Calculated properties

Y4AlGaSn4 (Pmmn), 2 + 2 superlattice | PET-OMat-S (machine-learned potential) | Hill shear modulus 29.61 GPa | Young's modulus E in the Hill approximation 76.73 GPa | Poisson's ratio (Hill) 0.296 | longitudinal wave velocity of the polycrystalline aggregate 4.132 km s⁻¹ | polycrystalline shear wave velocity 2.224 km s⁻¹ | θD^el 250.4 K
PdCuTe2Se2 (P2), (4,4) superlattice | DFT (r2SCAN) | density of electronic states g(E) within roughly 0.4 eV on either side of the Fermi level 0.439 states/eV per atom
VZnAlGa (Pmm2), (4,4) superlattice | vdW-DF (remark: doubtful: it includes the strain energy of another functional's geometry) | formation energy per atom -0.06 eV per atom
Au3GaSe4 (I-42m) | hybrid DFT (HSE06) | density of electronic states g(E) within roughly 0.4 eV on either side of the Fermi level 0.451 states/eV per atom
ordered Hf0.5Zr0.5NiAuSi2 (P-4m2), (1,1) superlattice | DFT (LDA) | computed VBM–CBM gap 0.00 eV
Y4GePTe2 (Cmmm) | DFT (r2SCAN) | density of electronic states g(E) within roughly 0.4 eV on either side of the Fermi level 0.247 states/eV per atom
InSb2Se, 2D form | rVV10 | density of electronic states g(E) within roughly 0.2 eV on either side of the Fermi level 0.629 states/eV per atom
HfPd2Cu (P4/mmm) | RPA@r2SCAN | formation energy per atom -0.50 eV per atom
BaSe2Te (P-421m) | DFT (PBEsol) | formation energy per atom -1.11 eV per atom
Al2SeSCl2 (Pm) | CAM-B3LYP | photon energy at which the absorption coefficient reaches 10 μm⁻¹ 8.267 eV | power reflection coefficient at 589 nm 8.027 % | refractive index n (λ = 589 nm) 1.791 | k (589 nm) 0.000 | refractive index n (λ = 193 nm) 2.036 | k (193 nm) 0.000
Ba3STeSe (P2/m), (1,1) superlattice | DFT (r2SCAN) | formation energy per atom -2.28 eV per atom
zinc-blende BAs | DD-PBE0 | photon energy at which the absorption coefficient reaches 10 μm⁻¹ 3.975 eV | power reflection coefficient at 589 nm 26.41 % | refractive index n (λ = 589 nm) 3.115 | k (589 nm) 0.000 | refractive index n (λ = 193 nm) 4.954 | k (193 nm) 4.233; vs measured: refractive index = 3.04 (zincblende, at 908 nm)
AgSb (Pmma) | rSCAN | refractive index n (λ = 193 nm) 0.929 | k (193 nm) 1.891
MnSeTe, sheet, two layers, parallel, Se over Mn | DFT (PBEsol) | density of electronic states g(E) within roughly 0.2 eV on either side of the Fermi level 0.523 states/eV per atom | degree of spin polarisation around EF 25.96 % | max. atomic spin moment ms 3.063 Bohr magnetons
cubic CaGeO3 perovskite (Pm-3m) | DFT (PBEsol) | computed VBM–CBM gap 0.84 eV
HfRuGe (P-6m2) | hybrid DFT (HSE06) | formation energy per atom -0.69 eV per atom
VFe2Ni2 (C2/m) | DFT (r2SCAN) (remark: not the ground state; doubtful: it includes the strain energy of another functional's geometry) | formation energy per atom -0.05 eV per atom
ZrNb2Cd (P42/mmc) | DFT (r2SCAN) | density of electronic states g(E) within roughly 0.4 eV on either side of the Fermi level 1.113 states/eV per atom
Cd3Zn3SeSTe4 (Pm), (1,1) superlattice | PBE0@PBE | computed VBM–CBM gap 1.78 eV
Zr2TaVN2 (P4mm) | PBEsol+DMFT | largest persistent d-electron local moment in the paramagnet 0.218 Bohr magnetons | maximum equal-time d-shell moment 1.813 Bohr magnetons | quasiparticle mass renormalisation 1.152
Sc6Ru4FeCo (Pmmm), (1,1) superlattice | AM05 | density of electronic states g(E) within roughly 0.4 eV on either side of the Fermi level 0.901 states/eV per atom | degree of spin polarisation around EF -25.74 % | max. atomic spin moment ms 1.825 Bohr magnetons
MnPd4Cu3 (P4/mmm) | DFT (LDA) | magnetic moment per atom 0.54 μ_B/atom
Cd2In2BiSbSe2 (Pm), (1,1) superlattice | PET-OMat-S (machine-learned potential) | Hill shear modulus 15.49 GPa | Young's modulus E in the Hill approximation 40.59 GPa | Poisson's ratio (Hill) 0.310 | longitudinal wave velocity of the polycrystalline aggregate 3.140 km s⁻¹ | polycrystalline shear wave velocity 1.649 km s⁻¹ | θD^el 168.9 K
Fe2Pt3Co (P4/mmm) | PET-OMat-S (machine-learned potential) | Hill shear modulus 88.78 GPa | Young's modulus E in the Hill approximation 228.3 GPa | C11 337.4 GPa | C12 48.12 GPa | C13 138.8 GPa | C33 272.4 GPa